Calculated properties

SOGGA run on Ni9AlGe2 (space group P4/mmm), neutral aluminum on the germanium site, 48-atom cell, from the pure elements (remark: doubtful: it includes the strain energy of another functional's geometry) finished: formation energy = -0.2 eV
PBEsol run on CdGe2O5 (space group P-1) finished: calculated smallest direct gap = 1.861 eV
HSE12 run on CuAlSe2 (space group P42/m), (101) surface, 12.5 Å film finished: ionization potential = 6.8 eV
MACE-MPA-0 (machine-learned potential) run on InGa5TeSe5 (space group Cm) (remark: doubtful: it includes the strain energy of another functional's geometry) finished: formation energy = -0.5 eV/atom